First-principles data

formula	system	theory	remark	change in ionization potential relative to the bare film (from the bulk VBM, averaged over both surfaces) [eV]
freestanding ZrO2 membrane with (111) faces and 5 cation layers, derived from the monoclinic P21/c polymorph	49 Å² surface cell, 4 HF added to each of the top and bottom faces	one-shot HSE06 on r2SCAN+rVV10 orbitals and geometries	not checked against measurements; sensitive to the arrangement of H	0.66